## RuSi7 (space group R-3)
r2SCAN meta-GGA results
bulk modulus B: 133 GPa

## monoclinic Fe$_{7}$Ga$_{5}$Al$_{19}$ (space group Pm)
r2SCAN meta-GGA results
bulk modulus B: 134 GPa

## Nb5TcNi2B6 (space group Amm2)
r2SCAN meta-GGA results
bulk modulus B: 278 GPa

## orthorhombic NiPtS$_{2}$ (space group Pmna)
r2SCAN+rVV10 results
bulk modulus B: 133 GPa